DFT results

When a Ga atom (bonded to 5 O; to 4 O without the defect; 2.77 Å from the defect) at interstitial H (charge -1; as a hydroxyl; nearest metals Ga at 2.2 Å, In at 2.5 Å, Zn at 2.6 Å, Ga at 2.7 Å and Ga at 2.8 Å) in a-InGaZnO<sub>4</sub> (cooling rate 3 K/ps) is calculated with r²SCAN (remark: not checked against measurements; a learned potential made the glass; it may ionize in a larger cell; metals trap two of the electrons, and in HSE06 such forms are almost never as stable as charge +1; includes a lasting rearrangement of the glass; without the cell's charged background, about 0.2 eV higher per unit of positive charge; with the core hole its sign may differ), the initial-state Ga 1s binding-energy shift (relative to its element's mean in the defect-free film) is -0.05 eV and the initial-state Ga 1s binding-energy shift (relative to the same atom without the defect) is 0.16 eV.

When a 180°-twisted HfS<sub>2</sub> bilayer with AbC AcB stacking (compressed along the stacking direction at 1 GPa, stacking written bottom first, anions in caps) is calculated with LDA (remark: not checked against measurements), the interlayer spacing between the facing atomic planes is 2.775 Å, the electrostatic potential step (vacuum above minus below) is 73.0 mV, the interlayer shear mode of rigid layers is 16.0 cm-1, the interlayer breathing mode of rigid layers is 40.1 cm-1 and the mean electrostatic potential at the upper layer's atoms minus the lower's is 56.6 mV.

We ran r²SCAN on O<sub>i</sub> in Pt<sub>2</sub>Al<sub>3</sub> (P-3m1, No. 164) (remark: not checked against measurements) and found that its formation energy relative to that of O's most stable site (extreme Pt-rich limit, where a native defect costs no energy) is 0.00 eV, its formation energy relative to that of O's most stable site (extreme Al-rich limit, where a native defect costs no energy) is 2.57 eV and its formation energy relative to that of O's most stable site (chemical potentials midway between their two extremes) is 1.27 eV.

We ran DD-r2SCAN on N<sub>O</sub> in ZnO (total spin moment of 2 μB in the +1 charge state and 1 μB in the 0 charge state) (remark: one charge is never the lowest (negative U)) and found that its mass-weighted displacement ΔQ between the charge states (+1/0) is 3.13 amu^½ Å and its largest displacement of an atom between the charge states (+1/0) is 0.21 Å.

When an isolated pair of neutral Be and Ge atoms (lowest electronic state found, relative to the separate atoms) is calculated with scalar-relativistic ωB97M-V (remark: not checked against measurements), the interaction energy (0.35 Å apart) is 737.5 eV, the interaction energy (0.4 Å apart) is 538.0 eV, the interaction energy (0.45 Å apart) is 399.4 eV, the interaction energy (0.5 Å apart) is 298.0 eV, the interaction energy (0.6 Å apart) is 168.4 eV and the interaction energy (0.7 Å apart) is 99.59 eV.

When the gas-phase reaction Si(OMe)4 + NH3 → Si(NH2)(OMe)3 + MeOH is calculated with transition-state theory on ωB97M-V//PBE0-D3(BJ) (remark: not checked against measurements; the barrier from the reactants' complex may be much higher), the log10 of the rate per molecule in s⁻¹ under 100 Pa of the co-reactant (200 °C) is -11.3, the log10 of the rate per molecule in s⁻¹ under 100 Pa of the co-reactant (300 °C) is -8.9 and the log10 of the rate per molecule in s⁻¹ under 100 Pa of the co-reactant (400 °C) is -7.2.

When an ordered monolayer of the carboxylic acid C19H38O2 (R-COOH → RCOO* + H*, R = octadecyl, H* on a surface anion) on bare monoclinic HfO2(001) (3.79 molecules per nm², 1 per cell) is calculated with rev-vdW-DF2 (remark: this kind of calculation missed its lab check; such tilts were far too large; includes a rearrangement of the surface), the tilt of the tails from the surface normal is 49 degrees.

When the gas-phase bond fission of CFI<sub>3</sub> yielding CI<sub>3</sub> + F is calculated with PBE0-D3(BJ)//ωB97X-D3(BJ) (remark: not checked against measurements), the bond dissociation energy at 0 K is 4.08 eV.

When an O vacancy with added F near the interface of amorphous Al2O3 on amorphous InGaZnO4 (2.5 Å into the amorphous InGaZnO4 from interface 2) is calculated with r²SCAN (remark: one site in one model; shallow levels aren't counted), the stable charge across the gap of amorphous InGaZnO4 is 1 e.

We ran LAK on r2SCAN geometries on an H atom (of a hydroxyl; nearest O at 0.997 and 1.74 Å; its O has Zn at 1.96 Å (which has 4 O), In at 2.20 Å (6 O), In at 2.63 Å (6 O)) at interstitial H (charge +1; as a hydroxyl; nearest metals Zn at 2.4 Å, In at 2.5 Å, In at 2.8 Å, In at 3.0 Å and In at 3.1 Å) in a-In–Ga–Zn–O with cation ratio In:Ga:Zn = 5:1:3 (remark: such values missed their lab check, which had only other elements; a learned potential made the glass) and found that its quadrupole coupling C_Q of ²H is 0.199 MHz and its field-gradient asymmetry η is 0.11.

We ran r²SCAN on an O atom (bonded to 1 In, 1 Ga and 1 Zn; 3.00 Å from the defect) at interstitial H (charge +1; as a hydroxyl; nearest metals Ga at 2.4 Å, In at 2.7 Å, In at 2.7 Å, Ga at 2.9 Å and Ga at 3.1 Å) in a-In–Ga–Zn–O with cation ratio In:Ga:Zn = 4:1:1 (remark: not checked against measurements; a learned potential made the glass; without the cell's charged background, about 0.2 eV higher per unit of positive charge; with the core hole its sign may differ) and found that its initial-state O 1s binding-energy shift (relative to its element's mean in the defect-free film) is 0.15 eV and its initial-state O 1s binding-energy shift (relative to the same atom without the defect) is 0.23 eV.

When pseudomorphic V on Mo(110) is calculated with rev-vdW-DF2 (remark: the same calculation in r2SCAN+rVV10 missed its lab check on wetting; the program warned about an electronic state), the binding energy per atom of the first monolayer against free atoms (positive if bound) is 5.74 eV.